First-principles data

* AlN (wurtzite), Be content 4.17% and Sn content 4.17% of cation sites, cell relaxed to zero stress, single Al$_{44}$Be$_{2}$Sn$_{2}$N$_{48}$ SQS, lowest-energy polarization inversion path found with no imposed uniformity, 48 f.u.: r2SCAN+rVV10 V‡ per cation site 21.26 Å3, c/a at the transition state 1.615, computed band gap (at the transition state) 3.7 eV
* copper dialuminide (space group I4/mcm, No. 140), Ru randomly substituted for Cu, 2.9 defects per 100 lattice sites, i.e. 9% of the Cu sublattice: r2SCAN on PBEsol geometries rough proportion of the projected density of states (PDOS) at the Fermi energy due to copper 45 %, rough proportion of the projected density of states (PDOS) at the Fermi energy due to aluminum 40 %, rough proportion of the projected density of states (PDOS) at the Fermi energy due to ruthenium 15 %
* zinc-blende ZnS(110) with one H$_{2}$S per top-layer Zn, one third dissociated to SH + H, Cl atom (bonded to Mo; one of 2 alike) of intact adsorbed MoO2Cl2, coverage 0.82 × 10¹⁴ cm⁻²: r2SCAN ΔSCF on r2SCAN+rVV10 geometries (remark: its lab check passed, but had no case like this; the surface is metastable, as it has a lower form) Cl 2p3/2 binding energy (referenced to the vacuum level of the adsorbate-free surface, calibrated to one measured line) 203.52 eV
* Zr diffusion along the bcc Mo Σ3[1$\bar{1}$0](112) STGB: RPBE (remark: the same calculation in r2SCAN missed its lab check) E(substitutional Zr) − E(most stable Zr state there) 0.00 eV, ΔE(Zr_Mo–V_Mo) vs. the lowest-energy Zr configuration there 2.02 eV
* clean (111) surface of aluminum, band of the antisymmetric Si-C stretch of CH3 bonded to Si (one mode per cell) at the reacting site after the step SiMe3* → SiMe2* + Me* (earlier: SiMe3(NMe2) dissociates at its bond to NMe2), lateral cell size 1.1 nm²: DFT-PBEsol (remark: not checked against measurements; the product may have lower forms) infrared intensity per cell for polarization perpendicular to the surface 0.1 km/mol
* non-crystalline In–Ga–Zn oxide with [In]:[Ga]:[Zn] = 10:1:1, O atom (bonded to 3 In and 1 Zn; 3.56 Å from the defect) at an O vacancy with one H 2.6 Å away (charge -1; as H on metal; the missing O was bonded to 3 In; the metals nearest to the vacant site are In at 1.9 Å, In at 2.2 Å, In at 2.3 Å, In at 2.9 Å and Zn at 3.2 Å): LAK on r2SCAN geometries (remark: such values missed their lab check; a learned potential made the glass; it may ionize in a larger cell; metals trap two of the electrons, and in HSE06 such forms are almost never as stable as charge +1) ¹⁷O QCC (C_Q) 3.34 MHz
* Si/Ti-terminated (131) surface of C54-structured TiSi$_{2}$ containing one H-on-Si point defect at a depth of 2.8 Å, axes a < b < c, H sits at the side of the vacancy, whose formation is included: r2SCAN+rVV10 on rescaled rev-vdW-DF2 geometries (remark: the same calculation in rev-vdW-DF2 missed its lab check on pure metals; metastable, as a structure with a displaced host atom lies lower) E$_{subst}$(H_Si) relative to ½ H$_{2}$(g) and Si(s) 2.05 eV, E$_{segr}$ from a like site at 4.6 Å depth to this site (negative if exothermic) -0.13 eV
* cleavage of the Ge–Ge bond in Ge(GeH$_{3}$)(OH)$_{2}$-GeH$_{3}$ (Ge cluster model) by F⁻ in aqueous solution, 1 further explicit water, etchant at 1 mol/L, associative path: LC-ωPBE-D3(BJ)/SMD//B3LYP-D4 (remark: this method missed its lab check; with so few waters the barrier may be far off; ωB97M-V's barriers for Ge and SiGe are far above those from measured etch rates) Gibbs free energy of activation ΔG‡ at 25 °C for the greatest climb from the reactants or any previously reached minimum 93.1 kJ/mol, log10(k$_{Eyring}$/s⁻¹) per bond at 25 °C with 1 mol/L etchant -3.5
* the reaction Ni(tmeda)Cl2* → NiCl2* + tmeda* on Al-terminated Ni2Al3(10-11), tmeda: tetramethylethylenediamine: r2SCAN+rVV10//rev-vdW-DF2 (remark: the same calculation in rev-vdW-DF2 missed its lab check; may be bound too weakly, as this method favours another spin; it probably has a faster way to split; no saddle, and the path may rise further) peak energy of the proposed reaction pathway with respect to the adsorbed reactant 0.41 eV, maximum energy along the proposed reaction path, relative to the gas-phase reactant -4.06 eV
* reaction Ru(acac)2(CO)2* → Ru(CH3C(O)CHC(CH2)O)(acac)(CO)2* + H* on Ru(10-15) precovered with 1.2 acac per nm², 1.69 nm² cell, acac: acetylacetonate: r2SCAN+rVV10//rev-vdW-DF2 (remark: the same calculation in rev-vdW-DF2 missed its lab check on clean surfaces' barriers; it binds differently on the clean surface) ΔE$_{a}$,app (covered − clean), with gas-phase reference states 0.24 eV
* baddeleyite-type hafnium oxide, N substitutional on O neighboring a La substitutional on Hf, charge -1, spin 1/2, on the O site with 4 Hf at a mean 2.20 Å, about C1 symmetry, nucleus: La with 6 O at 2.23 to 2.44 Å and 1 N at 2.42 Å, part of the defect, 2.42 Å from the atom with the most spin: r2SCAN on HSE06 geometries (remark: this charge is never the stable one; the isotropic part lacks core polarization) ¹³⁹La isotropic hyperfine coupling constant 189 MHz, anisotropic ¹³⁹La hyperfine coupling constant b (A∥ = a + 2b) 76.5 MHz
* Zn2SnO4 (space group P4122), interstitial Mo, in the growth that favours it most, with chemical potentials relative to the elements of -0.86 eV for Mo: r2SCAN with HSE06 band edges (remark: a lower state may be missing; the guest may have taken a host atom's site; an unsure finite-size correction; not checked against measurements) charge-state +4 formation energy (E$_{F}$ at the VB maximum) -6.58 eV, charge-state +3 formation energy (E$_{F}$ at the VB maximum) -4.76 eV, E$_{form}$ (E$_{F}$ at midgap) -0.04 eV
* vanadium diphosphide (space group C2/m, No. 12), r2SCAN-optimized geometry with lattice parameters b < c < a: LAK + Boltzmann transport with a constant mean free path (remark: not checked against measurements) orbital MR (B ⊥ I, Bλ = 100 T nm, three-axis average) 4.2 %, orbital MR (B ⊥ I, Bλ = 1000 T nm, three-axis average) 99 %, relative resistivity change from orbital motion in a longitudinal magnetic field, averaged over three axes at Bℓ = 100 T nm 1.4 %, relative resistivity change from orbital motion in a longitudinal magnetic field, averaged over three axes at Bℓ = 1000 T nm 20 %
* a free-standing (001) film of 6 cation layers cut from monoclinic (P21/c) ZrO2, with 3 H2O taken up on each face per 27 Å² cell: r2SCAN+rVV10 (remark: not checked against measurements; sensitive to the arrangement of H; the k-mesh can miss a band edge) ionisation energy I (mean of top and bottom faces) 6.21 eV, electron affinity averaged over both surfaces 1.88 eV
* dimer-reconstructed Si(100)-(2×1) surface with each dimer atom capped by one Cl, etch step Cl(g) → Cl (on its neighbour Si), with none of the surface's bonds parted (the first reaction of Cl• near the Si-Si back bond of (*Si)2(*SiCl)SiCl; doped with As; As in place of a subsurface Si, two bonds from the site), lateral cell area of 1.18 nm²: rev-vdW-DF2//r2SCAN+rVV10 (remark: not checked against measurements; without the halogen atom's spin-orbit coupling) E$_{ads}$ before reaction (negative = bound) -0.92 eV
* non-crystalline In–Ga–Zn oxide with [In]:[Ga]:[Zn] = 3:1:1, O atom (bonded to 3 In and 1 Zn; 3.37 Å from the defect) at an O vacancy (charge +2; the missing O was bonded to 3 In and 1 Zn; nearest metals Zn at 2.1 Å, In at 2.3 Å, In at 2.4 Å, In at 2.6 Å and Ga at 3.8 Å): HSE06 on r2SCAN geometries (remark: such values missed their lab check; a learned potential made the glass) ¹⁷O QCC (C_Q) -2.26 MHz
* the gas-phase protolysis Rh(EtCp)(cod) + HCl → Rh(cod)Cl + EtCpH, EtCpH: 1-ethylcyclopentadiene, cod: 1,5-cyclooctadiene: ωB97X-D3(BJ) length of the first reactant's rhodium–carbon bond undergoing reaction 2.21 Å, Mayer's bond order for the reacting rhodium-carbon bond in the first-listed reactant 1.80, q(Rh) (Hirshfeld, reactant 1) 0.35 e, r(H-Cl) for the reacting bond of reactant 2 1.28 Å, Mayer bond order of the reacting H-Cl bond in the second reactant 0.99
* O-vacancy–2F complex near the interface of an orthorhombic Hf$_{0.5}$Zr$_{0.5}$O$_{2}$(100) layer on amorphous SiO$_{2}$, 5.7 Å into the a-SiO$_{2}$ from interface 1: HISS (remark: one site in one model; includes a wider rearrangement of the stack; not checked against measurements) ΔE$_{pass}$ vs. F$_{2}$ molecules (exothermic < 0), E$_{F}$ at midgap of o-Hf$_{0.5}$Zr$_{0.5}$O$_{2}$ -9.16 eV, passivation reaction energy (negative if exothermic) from 2 HF, releasing H2 (Fermi level at mid-gap of orthorhombic Hf0.5Zr0.5O2) -3.08 eV
* non-crystalline In–Ga–Zn oxide with [In]:[Ga]:[Zn] = 1:3:6, O atom (of those within 4 Å) whose 1s level changes most at an O vacancy (charge +2): r2SCAN with half a core hole (remark: such values missed their lab check; a learned potential made the glass; some sites aren't minima in HSE06; most sites include a lasting rearrangement of the glass) O K-edge absorption centroid shift relative to the same atom without the defect, averaged over 37 sites -0.11 eV, O K-edge XAS center-of-mass shift relative to the same atom with no defect (bottom of the range over 37 sites) -0.76 eV, O K-edge absorption centroid shift relative to the same atom without the defect, maximum over 37 sites 0.38 eV, variability (1 SD) of the shift in the intensity-weighted mean energy of the O K-edge absorption across 37 sites 0.27 eV, O K-edge XAS center-of-mass shift vs. the same atom with no defect (avg. of the 4 sites with 2 O–Ga and 1 O–Zn bonds) -0.07 eV, O K-edge XAS center-of-mass shift vs. the same atom with no defect (avg. of the 3 sites with 2 O–Ga and 2 O–Zn bonds) -0.46 eV
* Ti$_{2}$AlC (space group P6$_{3}$/mmc, No. 194), cleavage along the (11$\bar{2}$0) plane, MAX-phase structure, cut between atomic planes 1.53 Å apart, with Ti, Al and C outermost on both sides: DFT (r2SCAN) (remark: r2SCAN probably overstates the clean faces' magnetism) energy per unit area to pull the two half-crystals rigidly apart by 1.4 Å 3.869 J/m^2, energy per unit area to pull the two half-crystals rigidly apart by 1.9 Å 4.625 J/m^2, energy per unit area to pull the two half-crystals rigidly apart by 2.6 Å 5.119 J/m^2, energy per unit area to pull the two half-crystals rigidly apart by 3.6 Å 5.368 J/m^2, energy per unit area to pull the two halves far apart without relaxation 5.467 J/m^2
* HfZrO4 (space group Pc), Mn on Hf's site, polar orthorhombic phase, Hf and Zr in alternate (001) planes, charge -2, spin 5/2, about C1 symmetry, nucleus: Zr with 7 O at 2.06 to 2.26 Å, 3.43 Å from the atom with the most spin: DD-PBE0 on HSE06 geometries (remark: not checked against measurements) e²qQ/h (⁹¹Zr) -16.5 MHz
* rutile cell of 16 TiO$_{2}$ formula units in which 1 In and 1 V occupy Ti sites, lowest-energy arrangement identified, zero stress, space group Cm (No. 8), axes of the ideal rutile cell with a ≤ b: DFT-PBEsol (remark: not checked against measurements; undoped rutile TiO2 comes out much too soft; includes local shifts around the defects) mean polar off-centring of titanium along the a axis 0.008 Å, average polar shift of Ti in the b direction 0.008 Å, average polar displacement of Ti along c 0.077 Å
* gaseous trifluoroacetic acid (CF3COOH), C atom (bonded to 3 F and C), free gas-phase molecule: all-electron r2SCAN ΔSCF on r2SCAN+rVV10 geometries C 1s BE shift from C with 4 bonded H neighbors in CH$_{4}$ vapor 8.17 eV
* Ru replacing Si at the (211) twin in C11b-structured MoSi$_{2}$, 0.85 nm² per solute atom: DFT-PBEsol (remark: not checked against measurements; the solute relaxes over 1 Å off that site) segregation energy at the most stable site, relative to a substitutional site in bulk MoSi$_{2}$ (negative = favorable segregation) -2.63 eV